Calculated properties

According to r2SCAN, a free-standing 0.49 nm diameter [100] nanowire of P1 Ta1 (I4<sub>1</sub>md) (4 atoms per repeat, as Ta2P2, in a competing spin state with moments of up to 0.08 μB that sum to 0.04 μB) has a ΔE per 4-atom cell with respect to the non-spin-polarized state of 0.00 eV.